Simulation summary

When MnNiAl (space group P63/mmc) is calculated with DFT (PBE), the near-Fermi-level density of states (DOS, window half-width ≈ 0.2 eV) is 0.651 states/eV per atom, the degree of spin polarisation around EF is -43.46 % and the maximum atom-resolved spin moment is 2.984 Bohr magnetons.
When CaIn2Te4 (space group I-4, #82) is calculated with DFT (PBEsol) (remark: without LO-TO splitting), the highest-frequency Γ mode without LO–TO splitting is 178 cm⁻¹.
We ran r2SCAN+rVV10 on TiNbSiGe (space group Pmm2, #25) (remark: doubtful: it includes the strain energy of another functional's geometry) and found that its formation energy per atom is -0.44 eV/atom.
When CuScSbCl (space group R3m, #160) is calculated with PBE+D3(BJ) (remark: doubtful), the near-Fermi-level density of states (DOS, window half-width ≈ 0.2 eV) is 0.355 states/eV per atom.
We ran DFT (PBE) on Hf5CN4 (space group R-3m) (-3.6% biaxial strain in the (0001) plane) and found that its near-Fermi-level density of states (DOS, window half-width ≈ 0.2 eV) is 0.266 states/eV per atom.
When FeOCl (space group P2/c) (-1.5% uniaxial strain along [100]) is calculated with HSE03, the magnetization M is 0.00 μB per atom.
We ran DFT (PBEsol) on Li8PbO6 (space group R-3) (+2.25% shear strain between [1-100] and [0001]) and found that its me* is 0.67 mₑ.
We ran DFT (PBE) on Sc2AlGaO6 (space group R3, #146) (biaxial ε∥ = +1.2%, (0001) plane) and found that its cell parameter a is 5.227 Å, its c is 13.55 Å, its ρ is 4.391 g/cc, its mean nearest-neighbour distance is 1.966 Å, its shortest center-to-vertex distance in the O coordination polyhedron is 1.907 Å and its longest O bond length in the first coordination shell is 2.205 Å.
When YScGaN3 (space group P3m1, #156) (lattice parameters set to YScInN3 values) is calculated with B3LYP, the theoretical band-gap energy is 2.43 eV.
We ran PET-MAD-S 1.6+D3(BJ) (machine-learned potential) on WMo3Se8 (space group Pmm2) (+1.2% shear strain between [100] and [010]) and found that its strain energy per atom is 0.068 meV/atom and its shear stress σs is 0.124 GPa.
We ran HSEsol on Mg2HfZrO6 (space group Fm-3m) and found that its theoretical band-gap energy is 2.06 eV.
We ran PBE+D3(BJ) on CdHgAsBr (space group P3m1, #156) and found that its ρ is 6.106 g/cc, its mean nearest-neighbour distance is 2.661 Å, its cell parameter a is 4.487 Å, its c is 7.296 Å and its average distance from the Br site to its 3 nearest neighbors is 2.883 Å.